{"formula": "trigonal magnesium tin nitride", "sg": "P3m1", "xc": "DFT-PBEsol", "bulk elastic modulus [GPa]": 123}
{"formula": "HgZnSe2", "sg": "I-42d", "xc": "PET-OMAD-S (machine-learned potential)", "formation energy [eV per atom]": -0.4}